Computed values

* MgPb$_{3}$Sn$_{2}$S$_{6}$ (space group P3m1): LDA (remark: doubtful: it includes the strain energy of another functional's geometry) formation energy per atom -0.70 eV/atom
* Cu$_{2}$HgSiSe$_{4}$ (space group I$\bar{4}$2m): r2SCAN formation energy per atom -0.35 eV/atom
* VCo2Pt (space group P4/mmm): RPA@PBEsol (remark: doubtful: it includes the strain energy of another functional's geometry) formation energy per atom -0.32 eV/atom
* Co$_{2}$Ga$_{2}$Se$_{5}$ (space group P$\bar{3}$m1): LDA (remark: doubtful) formation energy per atom -0.34 eV/atom
* Li$_{4}$H$_{16}$PN$_{3}$C$_{4}$O$_{12}$ (space group P1): optPBE-vdW (remark: doubtful: it includes the strain energy of another functional's geometry) formation energy per atom -0.77 eV/atom
* Ta$_{2}$CoAg (space group Pmm2): RPA@r2SCAN (remark: doubtful: it includes the strain energy of another functional's geometry) formation energy per atom 0.29 eV/atom
* Ru$_{3}$PtAl$_{4}$ (space group R$\bar{3}$m): HSE06 (remark: doubtful: it includes the strain energy of another functional's geometry) formation energy per atom -1.06 eV/atom
* Ba3Zn2Pb2Ge2 (space group Cm): MACE-MPA-0 (machine-learned potential) formation energy per atom -0.43 eV/atom
* HfMoSi$_{2}$C$_{4}$ (space group P3m1): PBEsol formation energy per atom 0.17 eV/atom
* cubic ZrCuF6 (space group Fm-3m): PBEsol formation energy per atom -2.86 eV/atom
* VTaS$_{4}$ (space group P$\bar{1}$): r2SCAN formation energy per atom -1.02 eV/atom
* Ge$_{4}$Si$_{3}$ (space group R3m): r2SCAN formation energy per atom 0.01 eV/atom